O12S3Sc2 (space group No. 167), n-type carriers / r2SCAN + spin-orbit coupling (remark: The electrons are so heavy that they may hop rather than move in bands, which the calculation assumes) / Seebeck coefficient S at T = 600 K and doping concentration 1e+18 cm⁻³ -837 μV K⁻¹ / Seebeck coefficient S at T = 600 K and doping concentration 1e+19 cm⁻³ -639 μV K⁻¹ / Seebeck coefficient S at T = 600 K and doping concentration 1e+20 cm⁻³ -441 μV K⁻¹ / Seebeck coefficient S at T = 600 K and doping concentration 1e+21 cm⁻³ -247 μV K⁻¹
SrZn2N2 (space group P-3m1), at 300 K / r²SCAN / 50% thermal conductivity accumulation frequency at 100 nm grain size 111 cm⁻¹ / 90% thermal conductivity accumulation frequency at 100 nm grain size 185 cm⁻¹
CuInS3Ti (space group No. 11) / r²SCAN / computed band gap E_g 0.15 eV
Bi2MnO6Sn (space group No. 146), absolute temperature 300 K / r2SCAN+U / 50% thermal conductivity accumulation frequency at 100 nm grain size 47 cm⁻¹ / 90% thermal conductivity accumulation frequency at 100 nm grain size 168 cm⁻¹
W3Mo (space group I4/mmm) / r²SCAN / ω_p 7.5 eV / rms electron speed at E_F 0.90 ×10⁶ m/s / N_↑(E_F) + N_↓(E_F) 0.42 per eV per atom / dimensionless electron–phonon coupling (EPC) strength λ 0.29 / electron-phonon coupling parameter for transport 0.28 / median phonon energy weighted by α_tr²F(ω)/ω 21 meV
BiIrP (space group No. 14) / HSE06 + spin-orbit coupling / intrinsic Seebeck coefficient along the direction of highest electrical conductivity at 300 K 264 μV K⁻¹ / intrinsic Seebeck coefficient along the direction of highest electrical conductivity at 600 K 183 μV K⁻¹ / intrinsic Seebeck coefficient along the direction of highest electrical conductivity at 900 K 144 μV K⁻¹ / intrinsic S at T = 300 K along the principal axis with the second-largest σ -39 μV K⁻¹ / intrinsic S at T = 600 K along the principal axis with the second-largest σ -94 μV K⁻¹ / intrinsic S at T = 900 K along the principal axis with the second-largest σ -114 μV K⁻¹
O14PtSi2Sr8 (space group No. 5), mobile holes (h⁺) / HSE06 + spin-orbit coupling (remark: The holes are so heavy that they may hop rather than move in bands, which the calculation assumes) / Seebeck coefficient S at T = 300 K and doping concentration 1e+18 cm⁻³ 731 μV K⁻¹ / Seebeck coefficient S at T = 300 K and doping concentration 1e+19 cm⁻³ 532 μV K⁻¹ / Seebeck coefficient S at T = 300 K and doping concentration 1e+20 cm⁻³ 333 μV K⁻¹ / Seebeck coefficient S at T = 300 K and doping concentration 1e+21 cm⁻³ 121 μV K⁻¹
LaBO3 (space group Pnma), electrons / r2SCAN + spin-orbit coupling (remark: The electrons are so heavy that they may hop rather than move in bands, which the calculation assumes) / Seebeck coefficient S at T = 900 K and doping concentration 1e+18 cm⁻³ -908 μV K⁻¹ / Seebeck coefficient S at T = 900 K and doping concentration 1e+19 cm⁻³ -709 μV K⁻¹ / Seebeck coefficient S at T = 900 K and doping concentration 1e+20 cm⁻³ -511 μV K⁻¹ / Seebeck coefficient S at T = 900 K and doping concentration 1e+21 cm⁻³ -313 μV K⁻¹
Ba2Bi2Sr (space group No. 164) / r2SCAN+rVV10 / one-dimensional rms displacement of Ba atoms at 298 K 0.136 angstrom / one-dimensional rms displacement of Sr atoms at 298 K 0.154 angstrom / one-dimensional rms displacement of Bi atoms at 298 K 0.127 angstrom
Al8Fe4Lu (space group No. 139) / GGA-PBEsol / intrinsic resistivity at 300 K 22.0 uOhm cm
HfPdSi (space group No. 62) / r2SCAN + spin-orbit coupling (remark: The undoped crystal's own electrons and holes change the coefficient by 10 μV/K or more up to 10²⁰ per cm³ at 300 K, up to 10²¹ at 600 K and up to 10²¹ at 900 K, and the second set's often at heavier doping and lower temperature too. Those values, of which some even have their sign reversed, hang on the overlap, and on giving electrons and holes the same relaxation time. HSE06 gives these bands no gap) / thermopower S (undoped, a direction, 300 K) 28 μV K⁻¹ / thermopower S (undoped, a direction, 600 K) 46 μV K⁻¹ / thermopower S (undoped, a direction, 900 K) 33 μV K⁻¹ / S_b (undoped, 300 K) -19 μV K⁻¹ / S_b (undoped, 600 K) -29 μV K⁻¹ / S_b (undoped, 900 K) -28 μV K⁻¹
ErNaS2 (space group No. 166), n-type carriers / HSE / Seebeck coefficient S at T = 600 K and doping concentration 1e+18 cm⁻³ -620 μV K⁻¹ / Seebeck coefficient S at T = 600 K and doping concentration 1e+19 cm⁻³ -422 μV K⁻¹ / Seebeck coefficient S at T = 600 K and doping concentration 1e+20 cm⁻³ -230 μV K⁻¹ / Seebeck coefficient S at T = 600 K and doping concentration 1e+21 cm⁻³ -80 μV K⁻¹
RhTeY (space group No. 216), n-type carriers / r2SCAN + spin-orbit coupling (remark: The undoped crystal's own electrons and holes change the coefficient by 10 μV/K or more up to 10¹⁸ per cm³ at 600 K and up to 10¹⁹ at 900 K, and the second set's often at heavier doping and lower temperature too. Those values hang on the gap, and on giving electrons and holes the same relaxation time. r2SCAN usually makes a gap too narrow. HSE06 gives these bands a gap of 0.79 eV) / Seebeck coefficient S at T = 300 K and doping concentration 1e+18 cm⁻³ -292 μV K⁻¹ / Seebeck coefficient S at T = 300 K and doping concentration 1e+19 cm⁻³ -140 μV K⁻¹ / Seebeck coefficient S at T = 300 K and doping concentration 1e+20 cm⁻³ -124 μV K⁻¹ / Seebeck coefficient S at T = 300 K and doping concentration 1e+21 cm⁻³ -47 μV K⁻¹
ordered ZnTe0.75Se0.25 (space group No. 215) / r²SCAN / average total dielectric constant (electronic + ionic) 10.2 / average polar phonon energy 27 meV / ⟨ħω_ph⟩ 17 meV
O4SnZr (space group No. 15), absolute temperature 300 K / r²SCAN / phonon frequency below which 50% of the heat is carried 77 cm⁻¹ / phonon frequency below which 90% of the heat is carried 269 cm⁻¹
C2MgO6V (space group No. 148), absolute temperature 300 K / r2SCAN+U / heat-carrier mean free path (median) 28 nm / median phonon group velocity (heat-carrying modes) 3.8 km s⁻¹ / median relaxation time of heat-carrying phonons 7.1 ps